Simulation summary

| compound | case | theory | remark | Ni 2p3/2 core-level binding energy relative to EF (calibrated against one experimental peak) [eV] |
|---|---|---|---|---|
| bare Ni(111) slab | surface Ni atom (bonded to 9 Ni, and to S of the adsorbate; 0.1 Å above the adsorbate-free surface's top heavy atom; one of 2 alike) beside reacted EtSH (split into C2H5S (on Ni) and H (on Ni)), coverage 1.20 per nm² | RPBE ΔSCF on r2SCAN+rVV10 geometries | its lab check passed, but had no case like this; its calibration, in a metal, may not carry over; other products may be lower; about the mean of a spin-split line | 852.03 |
| bare Pnma-NiSi(010) (shortest cell edge along b) | surface Ni atom (bonded to H and 4 Si, and to Si of the adsorbate; 0.2 Å above the adsorbate-free surface's top heavy atom) beside intact adsorbed SiH3(NMe2), coverage 0.89 per nm² | PBEsol ΔSCF on r2SCAN+rVV10 geometries | its lab check passed, but had no case like this; the thin slab distorts; the surface is metastable, as it has a lower form; its calibration, in a metal, may not carry over | 853.67 |